tungsten (W) [Im-3m], substitutional iron / RPBE + defect scattering theory (remark: spin-orbit coupling would change it) / residual resistivity per atomic percent in the dilute limit 3.81 μΩ cm per at.%